First-principles data

compound; system; theory; remark; result
the reaction AlBr2Cl* → AlBrCl* + Br* on Al-terminated Al3Ti(110); -; harmonic transition-state theory on r²SCAN+rVV10//rev-vdW-DF2; the same calculation in rev-vdW-DF2 missed its lab check on barriers; "log10(k_f/s⁻¹) at 200 °C 11.0; log10(k_f/s⁻¹) at 300 °C 11.2; log10(k_f/s⁻¹) at 400 °C 11.4; log10 of the reverse rate coefficient in s⁻¹ per surface site at 300 °C, for unit coverages of the reacting species 11.8; base-10 logarithm of the reactive sticking coefficient at 300 °C 0.0"
Mo(CH₃)(ads) → Mo(ads) + CH₃(ads) on Mo(321); -; harmonic transition-state theory on r²SCAN+rVV10//rev-vdW-DF2; "the same calculation in rev-vdW-DF2 missed its lab check on barriers; no saddle, as the path falls straight to the products"; "log10(k_f/s⁻¹) at 200 °C 11.9; log10(k_f/s⁻¹) at 300 °C 12.1; log10(k_f/s⁻¹) at 400 °C 12.2; log10 of the reverse rate coefficient in s⁻¹ per surface site at 300 °C, for unit coverages of the reacting species 10.3"
Ta(CH₃)₂Cl(a) → Ta(CH₃)₂(a) + Cl(a) on the Al-terminated (110) face of Al₃Ta; -; harmonic transition-state theory on r²SCAN+rVV10//rev-vdW-DF2; the same calculation in rev-vdW-DF2 missed its lab check on barriers; "log10(k_f/s⁻¹) at 200 °C 7.3; log10(k_f/s⁻¹) at 300 °C 8.3; log10(k_f/s⁻¹) at 400 °C 9.0; log10 of the reverse rate coefficient in s⁻¹ per surface site at 300 °C, for unit coverages of the reacting species 10.0"
the reaction Ru(acac)2(CO)2* → Ru(CH3C(O)CHC(CH2)O)(acac)(CO)2* + H* on Ru(0001) precovered with 12.6 Si per nm²; 1.59 nm² cell, acac: acetylacetonate; harmonic transition-state theory on r²SCAN+rVV10//rev-vdW-DF2; "the same calculation in rev-vdW-DF2 missed its lab check on clean surfaces' barriers; the surface itself rearranges; an adsorbed state may be short-lived; the layer has a lower arrangement that the search missed; the barrier may be far too high, as the path may not begin at the reactant's lowest pose; the layer rearranges into a lower form than its reference; the search may have missed a lower arrangement of the layer; only an estimate, as no saddle converged; may be too fast, as any rise to the separated fragments isn't counted"; "log10(k_f/s⁻¹) at 200 °C 9.1; log10(k_f/s⁻¹) at 300 °C 9.3; log10(k_f/s⁻¹) at 400 °C 9.4"
the reaction BHOC(CH3)(CHC(CH3)(O))* → acac* + BH* on Cu(111); acac: acetylacetonate; harmonic transition-state theory on rev-vdW-DF2; this method missed its lab check on barriers; "log10(k_f/s⁻¹) at 200 °C 1.3; log10(k_f/s⁻¹) at 300 °C 3.4; log10(k_f/s⁻¹) at 400 °C 4.8; log10 of the reverse rate coefficient in s⁻¹ per surface site at 300 °C, for unit coverages of the reacting species 9.9"
the reaction SiHN(CH3)2* → N(CH3)2* + SiH* on Si-terminated TiSi(210) (axes b < c < a); -; harmonic transition-state theory on RPBE//rev-vdW-DF2; -; "log10(k_f/s⁻¹) at 200 °C 4.5; log10(k_f/s⁻¹) at 300 °C 6.2; log10(k_f/s⁻¹) at 400 °C 7.4; log10 of the reverse rate coefficient in s⁻¹ per surface site at 300 °C, for unit coverages of the reacting species 11.1"
the reaction Al(CH3CH(CH2)CH3)Br* → Al(CH3CH(CH2)CH3)* + Br* on Al-terminated γ-TiAl(110); -; harmonic transition-state theory on RPBE//rev-vdW-DF2; -; "log10(k_f/s⁻¹) at 200 °C 11.3; log10(k_f/s⁻¹) at 300 °C 11.5; log10(k_f/s⁻¹) at 400 °C 11.6; log10 of the reverse rate coefficient in s⁻¹ per surface site at 300 °C, for unit coverages of the reacting species 11.4"
reaction Co(acac)* → Co(CH3C(O)CHC(CH2)O)* + H* on Al/Co-terminated CoAl(110); acac: acetylacetonate; harmonic transition-state theory on RPBE//rev-vdW-DF2; the program warned about an electronic state; "log10(k_f/s⁻¹) at 200 °C 10.0; log10(k_f/s⁻¹) at 300 °C 10.7; log10(k_f/s⁻¹) at 400 °C 11.1; log10 of the reverse rate coefficient in s⁻¹ per surface site at 300 °C, for unit coverages of the reacting species 4.6"
the reaction CO* → C* + O* on Mo/N-terminated β-Mo2N(001); -; harmonic transition-state theory on r²SCAN+rVV10//rev-vdW-DF2; the same calculation in rev-vdW-DF2 missed its lab check on barriers; "log10(k_f/s⁻¹) at 200 °C 1.2; log10(k_f/s⁻¹) at 300 °C 3.2; log10(k_f/s⁻¹) at 400 °C 4.6; log10 of the reverse rate coefficient in s⁻¹ per surface site at 300 °C, for unit coverages of the reacting species -6.1; base-10 logarithm of the reactive sticking coefficient at 300 °C 0.0"
CH₂C(O)CHC(CH₂)O* → CH₂C(O)CHC(CH)O* + H* on Rh(111) already carrying 6.0 × 10¹⁴ O adatoms/cm²; 1.01 nm² cell; harmonic transition-state theory on r²SCAN+rVV10//rev-vdW-DF2; "the same calculation in rev-vdW-DF2 missed its lab check on clean surfaces' barriers; the slab's lower magnetic state isn't used"; "log10(k_f/s⁻¹) at 200 °C -0.4; log10(k_f/s⁻¹) at 300 °C 2.1; log10(k_f/s⁻¹) at 400 °C 3.9; log10 of the reverse rate coefficient in s⁻¹ per surface site at 300 °C, for unit coverages of the reacting species 10.7"
cleavage of chain-like *C6 into *CCCC and *C2 on the (211) facet of Ir; chain-C6: a chain of bare carbon atoms; harmonic transition-state theory on optB88-vdW//rev-vdW-DF2; the same calculation in rev-vdW-DF2 missed its lab check on barriers; "log10(k_f/s⁻¹) at 200 °C 3.3; log10(k_f/s⁻¹) at 300 °C 5.2; log10(k_f/s⁻¹) at 400 °C 6.5; log10 of the reverse rate coefficient in s⁻¹ per surface site at 300 °C, for unit coverages of the reacting species -2.6"
surface reaction cyclo[C(CH₂CH₃)(SiI)CHCHCHCH](ads) → EtCp(ads) + SiI(ads) on Ni-terminated δ-Ni₂Si(100) (b < a < c setting); -; harmonic transition-state theory on r²SCAN+rVV10//rev-vdW-DF2; "the same calculation in rev-vdW-DF2 missed its lab check on barriers; only an estimate, as no saddle converged"; "log10(k_f/s⁻¹) at 200 °C 6.2; log10(k_f/s⁻¹) at 300 °C 7.5; log10(k_f/s⁻¹) at 400 °C 8.4"